Computed values

Formula, Case, Theory, Remark, Result
clean (110) facet of GaSb, "etch step Cl2(g) → Cl (on 1 Ga) + Cl (on 1 Sb) (Cl2 breaking its Cl-Cl bond), 1.58 nm² cell", r²SCAN+rVV10, -, ZPE correction to ΔE_rxn (product relative to separated reactants) 0.02 eV
zinc-blende silicon carbide, "complex of N on the C site and antisite C on the Si sublattice, 3C polytype, charge 0, spin 1/2, about C3v symmetry, nucleus: Si with 4 C at 1.87 to 1.94 Å, 3.05 Å from the atom with the most spin, mean of 6 alike", PBEsol on HSE06 geometries, -, integrated spin magnetization in the atom's Voronoi volume 0.017 electrons
amorphous Ga-Zn oxide (Ga:Zn = 1:1), "O atom (bonded to 2 Ga and 1 Zn; 2.86 Å from the defect) at interstitial H (charge -1; as H on metal; nearest metals Zn at 1.7 Å, Zn at 1.8 Å, Ga at 3.0 Å, Ga at 3.1 Å and Ga at 3.1 Å)", r2SCAN, "not checked against measurements; a learned potential made the glass; usually not the lowest form at this charge; without the cell's charged background, about 0.2 eV higher per unit of positive charge; with the core hole its sign may differ", initial-state chemical shift of the O 1s binding energy from its mean in the defect-free film 0.05 eV; initial-state chemical shift of the O 1s XPS binding energy from the same atom's defect-free value -0.36 eV
cubic indium oxide, "complex of Mg on the In site and Mg on the In site, charge -1, spin 1/2, on the In site with 6 O at a mean 2.18 Å and the In site with 6 O at a mean 2.19 Å, about C1 symmetry, nucleus: O with 2 Mg at 2.10 to 2.26 Å and 1 In at 2.27 Å, with the most spin", r²SCAN on HSE06 geometries, this charge is never the stable one, oxygen-17 quadrupole coupling constant (QCC) -13.2 MHz; integrated spin magnetization in the atom's Voronoi volume 0.733 electrons